r2SCAN + spin-orbit coupling gives Nb3TeCl7 (P-3m1) (remark: The undoped crystal's own electrons and holes change the coefficient by 10 μV/K or more up to 10¹⁸ per cm³ at 600 K and up to 10²⁰ at 900 K, and the second set's often at heavier doping and lower temperature too. Those values, of which some even have their sign reversed, hang on the gap, and on giving electrons and holes the same relaxation time. r2SCAN usually makes a gap too narrow. HSE06 gives these bands a gap of 1.57 eV; The holes are so heavy that they may hop rather than move in bands, which the calculation assumes) an intrinsic carrier concentration at 600 K of 3e+17 cm^-3 and an intrinsic carrier concentration at 900 K of 8.5e+18 cm^-3.
HSE06 + spin-orbit coupling predicts that ordered CdSe₀.₅S₀.₅ (I4̄2d) has an intrinsic carrier concentration at 900 K of 5.6e+14 cm^-3.
HSE06 + spin-orbit coupling predicts that LiRh2Si2 (P4/mbm) has an intrinsic carrier concentration at 300 K of 7.5e+21 cm^-3, an intrinsic carrier concentration at 600 K of 7.6e+21 cm^-3 and an intrinsic carrier concentration at 900 K of 7.7e+21 cm^-3.
HSE06 + spin-orbit coupling predicts that Hg3BeS4 (I-42m) has an intrinsic carrier concentration at 900 K of 7.5e+15 cm^-3.
HSE06 + spin-orbit coupling gives nevskite (bismuth monoselenide) an intrinsic carrier concentration at 300 K of 4.1e+19 cm^-3, an intrinsic carrier concentration at 600 K of 9.3e+19 cm^-3 and an intrinsic carrier concentration at 900 K of 1.5e+20 cm^-3.
r2SCAN + spin-orbit coupling gives tantalum(IV) oxide (TaO₂) (I4₁/a) (remark: The undoped crystal's own electrons and holes change the coefficient by 10 μV/K or more up to 10¹⁸ per cm³ at 300 K, up to 10²⁰ at 600 K and up to 10²⁰ at 900 K, and the second set's often at heavier doping and lower temperature too. Those values, of which some even have their sign reversed, hang on the gap, and on giving electrons and holes the same relaxation time. r2SCAN usually makes a gap too narrow. HSE06 gives these bands a gap of 1.07 eV) an intrinsic carrier concentration at 300 K of 4.8e+16 cm^-3, an intrinsic carrier concentration at 600 K of 6.3e+18 cm^-3 and an intrinsic carrier concentration at 900 K of 4.3e+19 cm^-3.
HSE06 + spin-orbit coupling predicts that MgIn2Te4 (I-4) has an intrinsic carrier concentration at 900 K of 8e+14 cm^-3.
HSE06 + spin-orbit coupling predicts that iridium dinitride (IrN₂) (P2₁/c) has an intrinsic carrier concentration at 600 K of 5.1e+15 cm^-3 and an intrinsic carrier concentration at 900 K of 4.1e+17 cm^-3.
r2SCAN + spin-orbit coupling predicts that B1 titanium(IV) carbide (remark: The undoped crystal's own electrons and holes change the coefficient by 10 μV/K or more up to 10²¹ per cm³ at 300 K, up to 10²¹ at 600 K and up to 10²¹ at 900 K, and the second set's often at heavier doping and lower temperature too. Those values, of which some even have their sign reversed, hang on the overlap, and on giving electrons and holes the same relaxation time. r2SCAN can close a real gap. HSE06 gives these bands no gap) has an intrinsic carrier concentration at 300 K of 1.8e+21 cm^-3, an intrinsic carrier concentration at 600 K of 1.8e+21 cm^-3 and an intrinsic carrier concentration at 900 K of 1.9e+21 cm^-3.
HSE06 + spin-orbit coupling predicts that ZnSnAsP (R3m) has an intrinsic carrier concentration at 300 K of 3.6e+13 cm^-3, an intrinsic carrier concentration at 600 K of 3.6e+16 cm^-3 and an intrinsic carrier concentration at 900 K of 6e+17 cm^-3.
HSE06 + spin-orbit coupling predicts that SrZn₂As₂ (P3̄m1) has an intrinsic carrier concentration at 600 K of 9.2e+14 cm^-3 and an intrinsic carrier concentration at 900 K of 6.2e+16 cm^-3.
r2SCAN + spin-orbit coupling predicts that CaAuP (P6₃/mmc) (remark: The undoped crystal's own electrons and holes change the coefficient by 10 μV/K or more up to 10²⁰ per cm³ at 300 K, up to 10²⁰ at 600 K and up to 10²⁰ at 900 K, and the second set's often at heavier doping and lower temperature too. Those values, of which some even have their sign reversed, hang on the overlap, and on giving electrons and holes the same relaxation time. r2SCAN can close a real gap) has an intrinsic carrier concentration at 300 K of 5.3e+19 cm^-3, an intrinsic carrier concentration at 600 K of 9.9e+19 cm^-3 and an intrinsic carrier concentration at 900 K of 1.6e+20 cm^-3.
r2SCAN + spin-orbit coupling predicts that AgAsS (Pnma) (remark: The undoped crystal's own electrons and holes change the coefficient by 10 μV/K or more up to 10¹⁸ per cm³ at 300 K, up to 10¹⁹ at 600 K and up to 10²⁰ at 900 K, and the second set's often at heavier doping and lower temperature too. Those values, of which some even have their sign reversed, hang on the gap, and on giving electrons and holes the same relaxation time. r2SCAN usually makes a gap too narrow. HSE06 gives these bands a gap of 0.60 eV) has an intrinsic carrier concentration at 300 K of 1.2e+18 cm^-3, an intrinsic carrier concentration at 600 K of 1.1e+19 cm^-3 and an intrinsic carrier concentration at 900 K of 3.3e+19 cm^-3.
HSE06 + spin-orbit coupling gives indium sesquiselenide (In₂Se₃) (P3̄m1) an intrinsic carrier concentration at 600 K of 4.6e+17 cm^-3 and an intrinsic carrier concentration at 900 K of 5.7e+18 cm^-3.
HSE06 + spin-orbit coupling gives ordered InTe₀.₅Se₀.₅ (P6̄m2) an intrinsic carrier concentration at 300 K of 2.9e+13 cm^-3, an intrinsic carrier concentration at 600 K of 2.8e+16 cm^-3 and an intrinsic carrier concentration at 900 K of 3.9e+17 cm^-3.
HSE06 + spin-orbit coupling gives Ca₆Ge₂O (Fm3̄m) an intrinsic carrier concentration at 600 K of 4.9e+16 cm^-3 and an intrinsic carrier concentration at 900 K of 1.3e+18 cm^-3.
HSE06 + spin-orbit coupling gives Ta₂PdSe₆ (C2/m) an intrinsic carrier concentration at 300 K of 3.2e+20 cm^-3, an intrinsic carrier concentration at 600 K of 3.5e+20 cm^-3 and an intrinsic carrier concentration at 900 K of 4e+20 cm^-3.
HSE06 + spin-orbit coupling gives CuAlTeSe (I2₁2₁2₁) an intrinsic carrier concentration at 900 K of 7.3e+14 cm^-3.
r2SCAN + spin-orbit coupling predicts that YGaI (P3̄m1) (remark: The undoped crystal's own electrons and holes change the coefficient by 10 μV/K or more up to 10²¹ per cm³ at 300 K, up to 10²¹ at 600 K and up to 10²¹ at 900 K, and the second set's often at heavier doping and lower temperature too. Those values, of which some even have their sign reversed, hang on the overlap, and on giving electrons and holes the same relaxation time. r2SCAN can close a real gap. HSE06 gives these bands no gap) has an intrinsic carrier concentration at 300 K of 3.6e+20 cm^-3, an intrinsic carrier concentration at 600 K of 4.1e+20 cm^-3 and an intrinsic carrier concentration at 900 K of 4.9e+20 cm^-3.
HSE06 + spin-orbit coupling predicts that CdGaSbTe (R3m) has an intrinsic carrier concentration at 300 K of 2.8e+14 cm^-3, an intrinsic carrier concentration at 600 K of 6.2e+16 cm^-3 and an intrinsic carrier concentration at 900 K of 5.5e+17 cm^-3.
HSE06 + spin-orbit coupling predicts that Ca3In2P4 (Pnnm) has an intrinsic carrier concentration at 900 K of 5.3e+15 cm^-3.
r2SCAN + spin-orbit coupling gives platinum(IV) selenide (PtSe₂) (R3̄m) (remark: The undoped crystal's own electrons and holes change the coefficient by 10 μV/K or more up to 10¹⁹ per cm³ at 300 K, up to 10²⁰ at 600 K and up to 10²⁰ at 900 K, and the second set's often at heavier doping and lower temperature too. Those values, of which some even have their sign reversed, hang on the gap, and on giving electrons and holes the same relaxation time. r2SCAN usually makes a gap too narrow. HSE06 gives these bands a gap of 0.46 eV) an intrinsic carrier concentration at 300 K of 1e+18 cm^-3, an intrinsic carrier concentration at 600 K of 2.1e+19 cm^-3 and an intrinsic carrier concentration at 900 K of 7.5e+19 cm^-3.
HSE06 + spin-orbit coupling predicts that Ba₂PdO₃ (Immm) has an intrinsic carrier concentration at 900 K of 6.9e+15 cm^-3.
r2SCAN + spin-orbit coupling gives PtS₄F (P1̄) an intrinsic carrier concentration at 900 K of 4.4e+15 cm^-3.
r2SCAN + spin-orbit coupling gives ordered CdGeAs₀.₅P₁.₅ (C2) (remark: The undoped crystal's own electrons and holes change the coefficient by 10 μV/K or more up to 10¹⁸ per cm³ at 900 K, and the second set's often at heavier doping and lower temperature too. Those values hang on the gap, and on giving electrons and holes the same relaxation time. r2SCAN usually makes a gap too narrow. HSE06 gives these bands a gap of 1.34 eV) an intrinsic carrier concentration at 600 K of 8.2e+14 cm^-3 and an intrinsic carrier concentration at 900 K of 4.7e+16 cm^-3.
HSE06 + spin-orbit coupling gives half-Heusler TaPtGa an intrinsic carrier concentration at 900 K of 1.7e+16 cm^-3.
r2SCAN + spin-orbit coupling predicts that TmCuPb (P63mc) (remark: The undoped crystal's own electrons and holes change the coefficient by 10 μV/K or more up to 10²⁰ per cm³ at 300 K, up to 10²¹ at 600 K and up to 10²¹ at 900 K, and the second set's often at heavier doping and lower temperature too. Those values, of which some even have their sign reversed, hang on the overlap, and on giving electrons and holes the same relaxation time. r2SCAN can close a real gap. In the DFT code and without spin-orbit coupling, HSE06 gives these bands no gap) has an intrinsic carrier concentration at 300 K of 4.8e+20 cm^-3, an intrinsic carrier concentration at 600 K of 5.1e+20 cm^-3 and an intrinsic carrier concentration at 900 K of 5.6e+20 cm^-3.
HSE06 + spin-orbit coupling predicts that Bi₂Sn₂Te₅ (P3̄m1) has an intrinsic carrier concentration at 300 K of 7.7e+18 cm^-3, an intrinsic carrier concentration at 600 K of 3.2e+19 cm^-3 and an intrinsic carrier concentration at 900 K of 6.8e+19 cm^-3.
r2SCAN + spin-orbit coupling predicts that MgZnSi2As4 (I-4) has an intrinsic carrier concentration at 900 K of 7.5e+15 cm^-3.
DFT-HSE06 predicts that Sb8Se3S9 (P-1) has an intrinsic carrier concentration at 900 K of 5.9e+15 cm^-3.
r2SCAN + spin-orbit coupling predicts that Ba3Sb2P (P-62m) (remark: The undoped crystal's own electrons and holes change the coefficient by 10 μV/K or more up to 10¹⁹ per cm³ at 600 K and up to 10²⁰ at 900 K, and the second set's often at heavier doping and lower temperature too. Those values, of which some even have their sign reversed, hang on the gap, and on giving electrons and holes the same relaxation time. r2SCAN usually makes a gap too narrow. HSE06 gives these bands a gap of 0.62 eV) has an intrinsic carrier concentration at 300 K of 7e+15 cm^-3, an intrinsic carrier concentration at 600 K of 1.1e+18 cm^-3 and an intrinsic carrier concentration at 900 K of 9.1e+18 cm^-3.
HSE06 + spin-orbit coupling predicts that Nb₂NiSe₂S₄ (C2/m) has an intrinsic carrier concentration at 300 K of 6.4e+20 cm^-3, an intrinsic carrier concentration at 600 K of 6.6e+20 cm^-3 and an intrinsic carrier concentration at 900 K of 6.8e+20 cm^-3.